Computed values

crystal	system	method	remark	result
the aqueous cleavage of the Si-O bond of SiF3-OGe(OH)3 (a cluster model of SiGe's oxide) by OH⁻	3 further explicit waters, etchant at 1 mol/L, associative path	LC-ωPBE-D3(BJ)/SMD//B3LYP-D4	this method missed its lab check; the vibrations don't confirm a saddle	fourth transition-state free energy with respect to infinitely separated reactants (silicon–oxygen bond cleavage, 25 °C) -21.1 kJ/mol
aqueous cleavage of the Si-O bond of SiF3-OSO2OH (a cluster model of SiO2 in sulfuric acid) by F⁻	3 extra explicit H2O, [etchant] = 1 M, associative pathway	ωB97M-V/SMD//B3LYP-D4	this method missed its lab check	fourth transition-state free energy with respect to infinitely separated reactants (silicon–oxygen bond cleavage, 25 °C) -108.8 kJ/mol; Gibbs free energy of the product complex relative to the separated reactants at 25 °C -143.5 kJ/mol
aqueous reaction of water with SiF3-NHSiH3 (a model cluster for silicon nitride) that breaks the Si–N bond with the help of H2PO4⁻	3 extra explicit H2O, [etchant] = 1 M, associative pathway	ωB97M-V/C-PCM//B3LYP-D4	this method missed its lab check; in ωB97M-V/SMD it lies below a neighboring minimum, so is no barrier from that side	relative Gibbs energy of TS4 (hydrogen transfer, 25 °C, separated reactants taken as zero) -38.1 kJ/mol; Gibbs energy of the seventh transition state relative to the separated reactants (H transfer, 25 °C) -35.8 kJ/mol
hydrolysis of the Si–N bond in the SiCN cluster model Si(CH3)(NH2)2-NHSiH3 by H2O in aqueous solution	3 additional explicit water molecules, pure water, associative mechanism	r²SCAN-D4/SMD//B3LYP-D4	this method missed its lab check	fourth transition-state free energy with respect to infinitely separated reactants (silicon–nitrogen bond cleavage, 25 °C) 11.7 kJ/mol; Gibbs free energy of the product complex relative to the separated reactants at 25 °C -49.8 kJ/mol
H3O⁺-mediated Si–N hydrolysis in the SiN_x cluster model Si(NH2)2F-NHSiH3 in aqueous acid	3 extra explicit H2O, [etchant] = 1 M, associative pathway	PBE0-D3(BJ)/SMD//B3LYP-D4	this method missed its lab check	ΔG(TS4) vs. separated reactants (Si-O formation, 25 °C) -35.7 kJ/mol; ΔG(INT4) vs. separated reactants (adduct, 25 °C) -48.5 kJ/mol; Gibbs free energy change from the isolated reactants to the fifth transition state, which involves 3 hydrogen transfers, at 25 °C -33.8 kJ/mol; Gibbs free energy of the fifth intermediate (adduct) relative to the separated reactants at 25 °C -90.2 kJ/mol; ΔG(isolated reactants → TS6) at 25 °C with the Si-N bond breaking in TS6 -62.4 kJ/mol; Gibbs free energy of the product complex relative to the separated reactants at 25 °C -98.6 kJ/mol
the aqueous cleavage of the Si-N bond of Si(NH2)F2-N(SiH3)2 (a cluster model of silicon nitride) by acid hydrolysis with H3O⁺	3 further explicit waters, etchant at 1 mol/L, associative path	ωB97M-V/SMD//B3LYP-D4	this method missed its lab check	fourth transition-state free energy with respect to infinitely separated reactants (silicon–nitrogen bond cleavage, 25 °C) 15.5 kJ/mol; Gibbs free energy of the product complex relative to the separated reactants at 25 °C -47.2 kJ/mol
bond-cleaving attack of water, assisted by H3PO4, on the Si–N bond of the SiON cluster model Si(OSiH3)(NH2)2-NHSiH3 in the aqueous phase	3 extra explicit H2O, [etchant] = 1 M, associative pathway	ωB97M-V/C-PCM//B3LYP-D4	this method missed its lab check; in ωB97M-V/SMD it lies below a neighboring minimum, so is no barrier from that side	relative Gibbs energy of TS4 (hydrogen transfer, 25 °C, separated reactants taken as zero) -29.5 kJ/mol
hydrolysis of the Ge–O bond in the GeO2 cluster model Ge(OH)2F-OGe(OH)3 by H2O in aqueous solution	3 additional explicit water molecules, pure water, associative mechanism	ωB97M-V/SMD//B3LYP-D4	this method missed its lab check	fourth transition-state free energy with respect to infinitely separated reactants (germanium–oxygen bond cleavage, 25 °C) 19.4 kJ/mol; Gibbs free energy of the product complex relative to the separated reactants at 25 °C 10.2 kJ/mol